Calculated properties

At the PBE0-D3(BJ)//ωB97X-D3(BJ) level, gaseous Zr(OMe) (name: methoxozirconium) shows an electronic energy of the S = 3/2 state relative to the S = 1/2 state of 0.07 eV.
At the ωB97M-V//ωB97X-D3(BJ) level, gaseous Fe(CO)4(OH2)⁺ (doublet, cation of: aquatetracarbonyliron) shows an electronic energy of the S = 3/2 state relative to the S = 1/2 state of 0.45 eV.
According to B2GP-PLYP-D3(BJ)//ωB97X-D3(BJ), gaseous OsOF4⁻ (doublet, anion of: tetrafluorooxoosmium) has an electronic energy of the S = 3/2 state relative to the S = 1/2 state of 0.18 eV.
At the PBE0-D3(BJ)//ωB97X-D3(BJ) level, gaseous B(PH3) (name: (phosphine)boron) (remark: a ground state's spin is unsure) shows an electronic energy of the S = 3/2 state relative to the S = 1/2 state of 0.13 eV.